DFT results

According to DFT-r2SCAN, Sr4Ta2O9 (space group P63/m) has an enthalpy of formation of -3.27 eV/atom.

At the vdW-DF2 level, rhombohedral Ba2CuO2Br (space group R-3m) shows an enthalpy of formation of -2.45 eV/atom.

At the r²SCAN+SOC level, monoclinic PdPt5 (space group C2/m) (remark: doubtful: it includes the strain energy of another functional's geometry) shows an enthalpy of formation of -0.02 eV/atom.

According to DFT-HSE06, HfWS2Se2 (space group C2/m) (remark: doubtful: it includes the strain energy of another functional's geometry) has an enthalpy of formation of -0.91 eV/atom.

According to PET-OMat-S (machine-learned potential), tetragonal MoVIr2 (space group P4/mmm) has an enthalpy of formation of -0.41 eV/atom.

At the r²SCAN+rVV10 level, V2ZrS5Te (space group P3m1) shows an enthalpy of formation of -1.13 eV/atom.

According to DFT-HSE06, monoclinic Ca2HfZrSbP3 (space group Pm) has an enthalpy of formation of -1.24 eV/atom.

At the DFT-PBEsol level, orthorhombic Sr2MnO3 (space group Immm) shows an enthalpy of formation of -2.43 eV/atom.

According to DFT-r2SCAN, Ti3VC3N (space group Amm2) has an enthalpy of formation of -1.17 eV/atom.

At the optB88-vdW level, rhombohedral Hf5Ga2C3 (space group R-3m) (remark: doubtful: it includes the strain energy of another functional's geometry) shows an enthalpy of formation of -0.90 eV/atom.

According to MACE-MPA-0 (machine-learned potential), rhombohedral LaCuSeTe (space group R-3m) has an enthalpy of formation of -1.13 eV/atom.

According to TPSS, tetragonal Mo4WRu (space group P4/mmm) has an enthalpy of formation of 0.11 eV/atom.